Calculated properties

Si(100)-(2×1), with one H on each dimer atom, loss peak (mostly the Si-H stretch of SiH bonded to three Si) in the infrared difference spectrum (after less before, reacting groups only, field normal to the surface, 20 cm-1 line width) of the step Si-H* + BCl3 → Si-BCl2* + HCl, 1.2 nm² cell by r2SCAN+rVV10 (remark: the product may have lower forms) => harmonic normal-mode frequency 2156 1/cm
orthorhombic Y3Ge4 in Cmcm, no. 63, r2SCAN-relaxed structure, a < b < c by PBEsol + Boltzmann transport with a constant mean free path (remark: the same calculation in r2SCAN missed its lab check) => ordinary Hall effect (OHE) coefficient in a weak a-axis magnetic field at 295 K (negative for electrons) 1.36 ×10⁻¹⁰ m³/C, ordinary Hall coefficient R0 at 295 K in a weak field parallel to b (negative for electron-like carriers) 11.1 ×10⁻¹⁰ m³/C, ordinary part of the weak-field Hall coefficient at 295 K for H//c (RH < 0 if electron-like) 6.24 ×10⁻¹⁰ m³/C, orientation-averaged normal Hall coefficient at 295 K (low field, negative for n-type conduction) 6.24 ×10⁻¹⁰ m³/C
the gas-phase dissociation TaO(OH)⁺ → Ta(OH) + O⁺ by ωB97M-V//ωB97X-D3(BJ) (remark: not checked against measurements) => ΔE of dissociation at 0 K 14.13 eV
reaction of HCl with GeH2(SiH3)–OH (model compound for SiGe) that cleaves the Ge–O linkage in aqueous solution, 3 more waters included explicitly, 1 mol dm⁻³ etchant with its components already associated, proceeds associatively by ωB97M-V/SMD//B3LYP-D4 (remark: this method missed its lab check) => gas-phase electronic contribution to ΔG‡ at 25 °C -24.4 kJ/mol, continuum solvation contribution to the Gibbs energy of activation at 25 °C -1.6 kJ/mol, zero-point component ΔE_ZPE of the Gibbs activation energy at 25 °C 0.5 kJ/mol, thermal correction to ΔH‡ at 25 °C (ZPE not included) 1.2 kJ/mol, ΔG‡ − ΔH‡ at 25 °C (entropic term, −TΔS‡) 48.0 kJ/mol
cubic Rh in Fm-3m, no. 225, O atoms randomly occupying interstitial sites, 2.9 defects per 100 lattice sites, static lattice, directionally averaged by r2SCAN + Kubo-Greenwood on PBEsol geometries (remark: not checked against measurements) => ρ_res 10.6 μΩ·cm, specific residual resistivity of the defects ρ0/c 3.7 μΩ cm per % of sites
an extra Mo atom in amorphous TiO2, charge +5, Fermi level at mid-gap, mean over cells' lowest sites by r2SCAN (remark: not checked against measurements; a learned potential made the glass) => incorporation energy with respect to bulk Mo -4.59 eV, solution energy with a gas-phase Mo atom as reference -10.21 eV
amorphous HfO2 with 6.7 OH per nm², reaction [C4H10O3P]H* + Hf(MeCp)2Me(OMe) → [C4H10O3P]Hf(MeCp)2(OMe)* + CH4 (Hf(MeCp)2Me(OMe) = methoxo(methyl)bis(methylcyclopentadienyl)hafnium) at a full inhibitor layer of butylphosphonic acid (bound by BuPO3H2 + OH* → PC4H10O3* + H2O; 3.3 per nm²), 1.19 nm² cell by r2SCAN+rVV10 (remark: one patch of a glass that a learned potential made) => q_Bader of the reacting H atom at the transition state 0.54 e, q_Bader of the reacting O atom at the transition state -1.50 e, q_Bader of the reacting Hf atom at the transition state 2.30 e, q_Bader of the reacting C atom at the transition state -0.55 e
HfCl4 in P2/c by optB88-vdW//rev-vdW-DF2 (remark: not checked against measurements; has imaginary modes) => enthalpy of formation at 298 K from solid Hf and Cl2 gas at 1 bar (harmonic approximation) -2.062 eV/atom
fluorinated α-Al2O3(1-102), with 8.2 terminal F and 8.2 bridging F per nm², surface F atom (bonded to Al; level with the surface's top heavy atom; one of 10 alike) by r2SCAN+rVV10 (remark: the surface is metastable, as it has a lower form) => fluorine–aluminum bond length 1.62 angstrom
gas-phase dissociative electron attachment e⁻ + HfPhCl3 → HfCl3⁻ + Ph by PBE0-D3(BJ)//ωB97X-D3(BJ) (remark: not checked against measurements) => reaction threshold energy from thermochemistry at 0 K 2.56 eV
Sc-doped wurtzite AlN with Sc on 41.7% of cation sites, filling adjacent (0001) planes one after another, σ = 0, Al28Sc20N48 supercell by PBEsol => ε⊥(0) relative to c at fixed strain 10.61, static dielectric tensor component ε33 at fixed strain 12.40
amorphous In-Ga-Zn oxide (In:Ga:Zn = 4:1:1), 23 O atoms (those within 4 Å of the defect) at an O vacancy holding one H (charge -1; as H on metal; the missing O was bonded to 3 In and 1 Ga; nearest metals In at 1.6 Å, In at 1.7 Å, In at 2.5 Å, In at 3.3 Å and In at 3.4 Å) by r2SCAN (remark: not checked against measurements; a learned potential made the glass; it may ionize in a larger cell; metals trap two of the electrons, and in HSE06 such forms are almost never as stable as charge +1; without the cell's charged background, about 0.2 eV higher per unit of positive charge) => mean O 1s binding energy shift in the initial-state approximation, relative to the same atoms without the defect -0.18 eV
N2 as a molecular interstitial in an amorphous oxide with cation composition In:Zn = 1:2, at a site beside a void where it rests at charge 0 as an N2 molecule, with N bonded to Zn at 2.07 Å, and N bonded to In at 2.62 Å, Fermi level at the conduction band minimum, against N2 gas by DD-PBE0 (remark: a learned potential made the glass; not checked against measurements; without dispersion; one site in one model) => charged-state formation energy (q = 0) 1.46 eV
gas-phase ion-pair formation e⁻ + ZrCl2(OMe)2 → ZrCl(OMe)2⁺ + Cl⁻ + e⁻ by ωB97M-V//ωB97X-D3(BJ) (remark: not checked against measurements) => reaction threshold energy from thermochemistry at 0 K 7.99 eV
amorphous oxide of In and Zn in the atomic ratio 1:1, O atom (bonded to 4 Zn; 2.98 Å from the defect) at an O vacancy (charge +2; the missing O was bonded to 2 In and 2 Zn; nearest metals Zn at 2.3 Å, In at 2.5 Å, In at 2.7 Å, Zn at 3.1 Å and Zn at 3.2 Å) by HSE06 on r2SCAN geometries (remark: such values missed their lab check; a learned potential made the glass) => ¹⁷O quadrupolar coupling constant C_Q -1.94 MHz
a shorted capacitor of polar (Pca21) Hf0.5Zr0.5O2 (111) between Ru(0001) electrodes, 6 cation planes thick, ordered alloy, hcp Ru strained to fit the film, abrupt single-domain model, polarization counted from cubic fluorite, with Si in place of all the outermost cations at its top interface, polarized toward the top interface, at the interface that the polarization points toward by r2SCAN+rVV10 (remark: not checked against measurements; the film became distorted at an interface; the film reconstructed here) => out-of-plane separation Δz between the film's outermost cations and the electrode's terminating plane 2.76 angstrom, buckling of the interfacial electrode plane 0.10 angstrom, Bader charge summed over the near half of the electrode, per interface area 1.28 e/nm², average Bader charge of the film's outermost O atoms -1.54 e, max. height of film O above the film's terminating cation layer 1.15 angstrom
CF2 adsorbed on α-cristobalite SiO2(101) with 4.9 Si-CH3 per nm², coverage 0.61 per nm², intact by RPBE-D3//r2SCAN+rVV10 (remark: not checked against measurements; at best metastable, as a reacted form is lower in r2SCAN+rVV10) => adsorption energy, defined as E(adsorbate/surface) − E(surface) − E(free adsorbate) -0.11 eV
B4 ZnO, point defect Se(O), charge state q = 0 by HSE06 => smallest eigenvalue of the on-site force-constant matrix of Se 13.2 eV/Å², intermediate principal value of the onsite force-constant tensor Φii of the selenium atom 13.5 eV/Å², on-site spring constant k_max of selenium in the direction of greatest stiffness 13.5 eV/Å²
Si_3≡C• defect near the interface of SiO2 on the polar faces of 4H-SiC, 0.8 Å into the 4H-SiC from interface 2, the C face, (000-1), of 4H-SiC against SiO2, total charge 0, reaction: C-H + H′2 → C-H′ + HH′ by RPBE + transition-state theory with a kT/h prefactor (remark: one path at one site in one model; the same calculation in HSE06 missed its lab check) => log10 kf (kf in s⁻¹, ZPE-corrected) at 125 °C -33.3, log10 kf (kf in s⁻¹, ZPE-corrected) at 400 °C -14.2, log10(k_rev/s⁻¹) with zero-point energy correction at 125 °C -30.8, log10(k_rev/s⁻¹) with zero-point energy correction at 400 °C -12.7
a-InGaZnO4 (cooling rate 270 K/ps), O atom (bonded to 3 In and 1 Zn; 2.89 Å from the defect) at an O vacancy (charge +2; the missing O was bonded to 2 In and 2 Zn; nearest metals In at 2.4 Å, Zn at 2.4 Å, In at 2.4 Å, Zn at 2.5 Å and Zn at 3.2 Å) by HSE06 on r2SCAN geometries (remark: such values missed their lab check; a learned potential made the glass) => ¹⁷O quadrupolar coupling constant C_Q 3.74 MHz
the reaction CH2CHCHCH2* + O* → CH2CHCHCH* + OH* on Ru(10-15) by harmonic transition-state theory on rev-vdW-DF2 (remark: this method missed its lab check on barriers) => log10 of the forward rate coefficient in s⁻¹ per surface site at 200 °C, for unit coverages of the reactants -5.2, log10 of the forward rate coefficient in s⁻¹ per surface site at 300 °C, for unit coverages of the reactants -2.0, log10 of the forward rate coefficient in s⁻¹ per surface site at 400 °C, for unit coverages of the reactants 0.1, log10 of the site-normalized backward rate constant in s⁻¹ at unit coverages, 300 °C 2.8
gas-phase reaction SiEt4 + NH3 → SiEt3(NH2) + C2H6 by transition-state theory on r2SCAN-D4//PBE0-D3(BJ) (remark: not checked against measurements; the barrier from the reactants' complex may be much higher) => log10 of the rate per molecule in s⁻¹ at a co-reactant partial pressure of 100 Pa and 200 °C -20.9, log10 of the rate per molecule in s⁻¹ at a co-reactant partial pressure of 100 Pa and 300 °C -16.7, log10 of the rate per molecule in s⁻¹ at a co-reactant partial pressure of 100 Pa and 400 °C -13.7
amorphous indium gallium zinc oxide with an atomic ratio of In:Ga:Zn = 1:3:6, O atom (of a hydroxyl; neighbours Ga at 1.98 Å (which has 4 O), Zn at 2.07 Å (5 O), Zn at 2.10 Å (4 O); H at 0.975 Å; 0.97 Å from the defect) at interstitial H (charge -1; as a hydroxyl; nearest metals Ga at 2.4 Å, Zn at 2.5 Å, Zn at 2.6 Å, Zn at 2.7 Å and Ga at 2.9 Å) by r2SCAN ΔSCF (remark: a learned potential made the glass; metals trap two of the electrons, and in HSE06 such forms are almost never as stable as charge +1; includes a lasting rearrangement of the glass; without the cell's charged background, about 0.2 eV higher per unit of positive charge) => ΔEB(O 1s) with respect to the pristine-film O average 2.10 eV
reaction Cu(Me-amd)* + O* → Cu* + CH3NC(CH3)(O)NCH3* on Cu(111), Me-amd: N,N'-dimethylacetamidinate by r2SCAN+rVV10//rev-vdW-DF2 (remark: the same calculation in rev-vdW-DF2 missed its lab check; no saddle was found on the path) => barrier along the proposed path, relative to the separately adsorbed reactants 1.58 eV